La3InAs3 (space group P4/nmm) / r2SCAN / E<sub>f</sub>: -1.56 eV/atom
Nb<sub>4</sub>Li<sub>11</sub>O<sub>16</sub> (space group Cm) / r2SCAN / E<sub>f</sub>: -2.54 eV/atom
PtNi<sub>2</sub> (space group C2/c) / r2SCAN / E<sub>f</sub>: -0.09 eV/atom
PbSn3(SO4)4F8 (space group P1) / r2SCAN+rVV10 / E<sub>f</sub>: -1.76 eV/atom